RbCaAlTe3 [Cmcm] by r²SCAN+rVV10 => hole mass (along a) 0.26 m_e, hole mass (along b) 2.4 m_e, hole mass (along c) 40 m_e
NaCo2InF8 [Cmmm, orthorhombic] by r²SCAN+U => hole mass (along a) 20 m_e, hole mass (along b) 47 m_e
C12H12N2O3 [P-1, triclinic] by r²SCAN+rVV10 => hole mass (at 4° from a) 3.9 m_e, hole mass (at 11° from c) 29 m_e
EuCm3V4O16 [C222, orthorhombic] by r2SCAN => hole mass (along a) 5.2 m_e, hole mass (along b) 38 m_e, hole mass (along c) 47 m_e
C30H28N2O4S4 [P-1, triclinic] by r²SCAN+rVV10 => hole mass (at 16° from [110]) 11 m_e, hole mass (at 19° from [1−10]) 15 m_e
Sr2GaNbO6 [I4/m, tetragonal] by r2SCAN => hole mass (in the ab plane) 2.7 m_e, hole mass (along c) 1.1 m_e
LiPbGaF6 [P312, trigonal] by r2SCAN => hole mass (in the ab plane) 1.5 m_e, hole mass (along c) 0.85 m_e
CsTcHBr6 [P-1] by r²SCAN+rVV10 => hole mass (at 13° from [01−1]) 2.0 m_e, hole mass (at 9° from [011]) 2.5 m_e, hole mass (at 11° from the normal to the bc plane) 5.9 m_e
RbCu2ZrCl8 [P-1, triclinic] by r²SCAN+rVV10 => hole mass (at 2° from c) 11 m_e, hole mass (at 6° from the normal to the bc plane) 27 m_e
CsC2O2 [C2/m, monoclinic] by r2SCAN => hole mass (along b) 2.9 m_e, hole mass (at 4° from [10−1]) 12 m_e, hole mass (at 27° from the normal to the ab plane) 18 m_e
Cs2EuF6 [P-3m1, trigonal] by r2SCAN => hole mass (in the ab plane) 14 m_e
Y3ReO8 [P2_1/c, monoclinic] by r2SCAN => hole mass (along b) 8.5 m_e, hole mass (at 5° from the normal to the ab plane) 10 m_e, hole mass (at 5° from a) 12 m_e
KNaBeF4 [P2_1/m, monoclinic] by r2SCAN => hole mass (along b) 3.0 m_e, hole mass (along a) 5.1 m_e
Na2MoO2F4·H2O [P2_12_12_1, orthorhombic] by r²SCAN+rVV10 => hole mass (along b) 13 m_e, hole mass (along a) 19 m_e, hole mass (along c) 39 m_e
BaZnAsF [P4/nmm] by r2SCAN => hole mass (in the ab plane) 0.35 m_e
RbNdSeS [R3m, rhombohedral] by r²SCAN+rVV10 => hole mass (in the ab plane) 0.61 m_e, hole mass (along c) 3.6 m_e
RbMnI2Br [I4cm, tetragonal] by r²SCAN+U+rVV10 => hole mass (in the ab plane) 0.79 m_e
CsKSiOS2 [P-1, triclinic] by r²SCAN+rVV10 => hole mass (at 25° from [1−11]) 0.95 m_e, hole mass (at 7° from [10−1]) 5.9 m_e
KTlMo2O8 [P-3m1] by r2SCAN => hole mass (in the ab plane) 3.9 m_e, hole mass (along c) 7.8 m_e
ScSnMoO6 [P4_2nm, tetragonal] by r²SCAN+U => hole mass (in the ab plane) 7.8 m_e, hole mass (along c) 9.7 m_e
TlC3H2Se [P-1] by r2SCAN => hole mass (at 5° from a) 0.39 m_e, hole mass (at 6° from the normal to the ac plane) 2.5 m_e, hole mass (at 4° from c) 3.6 m_e
Cd2SnSiP4 [I-4, tetragonal] by r2SCAN => hole mass (in the ab plane) 0.63 m_e, hole mass (along c) 0.51 m_e
LaHfSbO6 [P312, trigonal] by r2SCAN => hole mass (in the ab plane) 11 m_e, hole mass (along c) 5.2 m_e
HgUBr3 [R-3] by r²SCAN+rVV10 => hole mass (in the ab plane) 21 m_e
K3AlBi2 [Ibam, orthorhombic] by r²SCAN+rVV10 => hole mass (along c) 0.61 m_e, hole mass (along a) 2.8 m_e, hole mass (along b) 6.2 m_e
CaY2H8 [Immm, orthorhombic] by r2SCAN => hole mass (along a) 0.14 m_e, hole mass (along b) 0.20 m_e, hole mass (along c) 0.66 m_e
Ir(SH)S [P21/m] by r²SCAN+rVV10 => hole mass (at 9° from c) 0.85 m_e, hole mass (along b) 1.0 m_e, hole mass (at 9° from the normal to the bc plane) 1.3 m_e
Cr2ZrO8 [Pmn2_1, orthorhombic] by r2SCAN => hole mass (along a) 3.4 m_e, hole mass (along c) 6.3 m_e, hole mass (along b) 9.6 m_e
CdScNpO6 [P-31c, trigonal] by r2SCAN => hole mass (in the ab plane) 1.9 m_e, hole mass (along c) 4.0 m_e
RbPb2LaCl8 [Pmmm, orthorhombic] by r²SCAN+rVV10 => hole mass (along b) 1.5 m_e, hole mass (along a) 1.7 m_e, hole mass (along c) 2.3 m_e
Na8As2S [C2/m, monoclinic] by r2SCAN => hole mass (along b) 0.33 m_e, hole mass (at 2° from c) 3.4 m_e, hole mass (at 2° from the normal to the bc plane) 7.7 m_e
RbTlGa2Cl8 [R-3] by r²SCAN+rVV10 => hole mass (in the ab plane) 7.8 m_e, hole mass (along c) 8.8 m_e